DFT results

compound  system  method  remark  EB(Zn 2p3/2) (adsorbate-free surface E_vac = 0, calibrated to one experimental line) [eV]
hydroxylated wurtzite ZnO(0001) (5.6 bridging OH/nm²)  surface Zn atom (bonded to 3 O, and to O of the adsorbate; 1.2 Å below the adsorbate-free surface's top heavy atom) beside the adsorbed product of the step O-Sn(NMe2)3* + H2O → O-Sn(NMe2)2(OH)* + HNMe2 (earlier: Sn(NMe2)4 binds at O-H and loses NMe2 as HNMe2), adsorption density 0.92 nm⁻²  PBEsol ΔSCF on r²SCAN+rVV10 geometries  its lab check passed, but had no case like this; the slab has an unscreened polarization field; the slab's own field lowers the top's lines by roughly 0.2 eV against the substrate's; its calibration, in a metal, may not carry over; the product may have lower forms  1024.10